crystal, space group, case, method, result
ZrTaS2Se2, Pm, -, r²SCAN+D3(BJ), computed energy gap 0.0 eV
TlBiF4, P21, "neutral thallium-on-bismuth antisite defect, 24-atom supercell, referenced to the pure elements", SevenNet-l3i5 (machine-learned potential), ΔEf 2.3 eV
K2PdAs2, Cmcm, -, PBEsol, B0 23 GPa
TiRuNiAl, P4mm, "(110) surface, 6.5 Å film", LDA, DOS within ~0.2 eV of EF 0.508 states/eV per atom